{"formula": "a Ge vacancy near the interface of GeO2 on Ge(001)", "case": "2.1 Å into the Ge from interface 1, at a site bonded to 4 Ge", "xc": "HISS", "remark": "one site in one model; the defect moves or rebonds away from this site; includes a wider rearrangement of the stack; not converged with the cell's size; the same calculation in HSE06 missed its lab check", "E_t − E_v (0/-1), Ge [eV]": 0.40, "E_t − E_v (-1/-2), Ge [eV]": 0.74}